DFT results

Rh6Mg5As in Immm; r2SCAN; volume-normalised absorption cross-section of a small spherical particle in water over 400–700 nm 19 μm²/μm³; volume-normalised absorption cross-section of a small spherical particle in water over 700–1350 nm 6.4 μm²/μm³
La6Sb3P2Te in C2/m; r2SCAN+rVV10; volume-normalised absorption cross-section of a small spherical particle in water over 400–700 nm 11 μm²/μm³; volume-normalised absorption cross-section of a small spherical particle in water over 700–1350 nm 3.4 μm²/μm³
La3SbP2 in Immm; r2SCAN+rVV10; volume-normalised absorption cross-section of a small spherical particle in water over 400–700 nm 11 μm²/μm³; volume-normalised absorption cross-section of a small spherical particle in water over 700–1350 nm 4.8 μm²/μm³
NiNbB in Cmcm; r2SCAN; volume-normalised absorption cross-section of a small spherical particle in water over 400–700 nm 11 μm²/μm³; volume-normalised absorption cross-section of a small spherical particle in water over 700–1350 nm 3.6 μm²/μm³
Ir8Mg3B6 in Fmmm; r2SCAN; volume-normalised absorption cross-section of a small spherical particle in water over 400–700 nm 14 μm²/μm³; volume-normalised absorption cross-section of a small spherical particle in water over 700–1350 nm 5.4 μm²/μm³
Ti6Bi2N in P-3m1; r2SCAN; volume-normalised absorption cross-section of a small spherical particle in water over 400–700 nm 16 μm²/μm³; volume-normalised absorption cross-section of a small spherical particle in water over 700–1350 nm 5.3 μm²/μm³
Rh2ZnGa in P4/mmm; r2SCAN; volume-normalised absorption cross-section of a small spherical particle in water over 400–700 nm 17 μm²/μm³; volume-normalised absorption cross-section of a small spherical particle in water over 700–1350 nm 7.7 μm²/μm³
Sr3Rh7Zn2 in R-3m; r2SCAN; volume-normalised absorption cross-section of a small spherical particle in water over 400–700 nm 18 μm²/μm³; volume-normalised absorption cross-section of a small spherical particle in water over 700–1350 nm 3.6 μm²/μm³
Ga3AuSr2 in P-6m2; r2SCAN; volume-normalised absorption cross-section of a small spherical particle in water over 400–700 nm 22 μm²/μm³; volume-normalised absorption cross-section of a small spherical particle in water over 700–1350 nm 9.5 μm²/μm³
Ru3TiP2 in Pmc21; r2SCAN; volume-normalised absorption cross-section of a small spherical particle in water over 400–700 nm 9.5 μm²/μm³; volume-normalised absorption cross-section of a small spherical particle in water over 700–1350 nm 2.2 μm²/μm³
IrCs4H6 in R-3c; r2SCAN+rVV10; volume-normalised absorption cross-section of a small spherical particle in water over 400–700 nm 2.3 μm²/μm³; volume-normalised absorption cross-section of a small spherical particle in water over 700–1350 nm 14 μm²/μm³
Sn4Co in P3121; r2SCAN; volume-normalised absorption cross-section of a small spherical particle in water over 400–700 nm 6.9 μm²/μm³; volume-normalised absorption cross-section of a small spherical particle in water over 700–1350 nm 2.2 μm²/μm³
InAuEr in P-62m; r2SCAN; volume-normalised absorption cross-section of a small spherical particle in water over 400–700 nm 15 μm²/μm³; volume-normalised absorption cross-section of a small spherical particle in water over 700–1350 nm 3.4 μm²/μm³
Al4CuPtY2 in Amm2; r2SCAN; volume-normalised absorption cross-section of a small spherical particle in water over 400–700 nm 15 μm²/μm³; volume-normalised absorption cross-section of a small spherical particle in water over 700–1350 nm 3.9 μm²/μm³
Zn2Ni4La in I4/mmm; r2SCAN; volume-normalised absorption cross-section of a small spherical particle in water over 400–700 nm 16 μm²/μm³; volume-normalised absorption cross-section of a small spherical particle in water over 700–1350 nm 3.9 μm²/μm³
AgNi3O2F6 in P-3m1; r2SCAN+U; volume-normalised absorption cross-section of a small spherical particle in water over 400–700 nm 24 μm²/μm³; volume-normalised absorption cross-section of a small spherical particle in water over 700–1350 nm 11 μm²/μm³
AuPd4Y2Ge3 in P-4m2; r2SCAN; volume-normalised absorption cross-section of a small spherical particle in water over 400–700 nm 25 μm²/μm³; volume-normalised absorption cross-section of a small spherical particle in water over 700–1350 nm 5.0 μm²/μm³
ZnRhHo in Pnma; r2SCAN; volume-normalised absorption cross-section of a small spherical particle in water over 400–700 nm 14 μm²/μm³; volume-normalised absorption cross-section of a small spherical particle in water over 700–1350 nm 5.2 μm²/μm³
Sr2MgZn3In4 in P-4m2; r2SCAN; volume-normalised absorption cross-section of a small spherical particle in water over 400–700 nm 16 μm²/μm³; volume-normalised absorption cross-section of a small spherical particle in water over 700–1350 nm 6.9 μm²/μm³
Pd6DyNaO8 in Pm-3; r2SCAN; volume-normalised absorption cross-section of a small spherical particle in water over 400–700 nm 17 μm²/μm³; volume-normalised absorption cross-section of a small spherical particle in water over 700–1350 nm 4.9 μm²/μm³
GdThPd2 in Amm2; r2SCAN; volume-normalised absorption cross-section of a small spherical particle in water over 400–700 nm 19 μm²/μm³; volume-normalised absorption cross-section of a small spherical particle in water over 700–1350 nm 7.2 μm²/μm³
SnZr2Mg in P4/mmm; r2SCAN; volume-normalised absorption cross-section of a small spherical particle in water over 400–700 nm 16 μm²/μm³; volume-normalised absorption cross-section of a small spherical particle in water over 700–1350 nm 7.9 μm²/μm³
AuSrGe in P63/mmc; r2SCAN; volume-normalised absorption cross-section of a small spherical particle in water over 400–700 nm 32 μm²/μm³; volume-normalised absorption cross-section of a small spherical particle in water over 700–1350 nm 6.1 μm²/μm³
Zn2YSr in P4/mmm; r2SCAN; volume-normalised absorption cross-section of a small spherical particle in water over 400–700 nm 19 μm²/μm³; volume-normalised absorption cross-section of a small spherical particle in water over 700–1350 nm 8.4 μm²/μm³